r2SCAN gives GaInMgZr (Pmmm) an atomic volume of 19.7 Å³ per atom.
r2SCAN gives CuInSe3Ti (P2_1/m) a shear modulus of 18.5 GPa, a Young's modulus E of 47.4 GPa, a Poisson's ratio ν of 0.29, a theoretical density of 5.69 g/cm^3, a K of 34.5 GPa and a universal anisotropy index (5G_V/G_R + K_V/K_R − 6) of 3.1.
r2SCAN predicts that CoMg14Sb (P-6m2) has a net spin moment of 0.00 μ_B/atom.
r2SCAN+rVV10 gives ZrF4·3H2O (P-1) a m_h* at 18° from [101] of 24 m0 and a m_h* at 17° from [10−1] of 29 m0.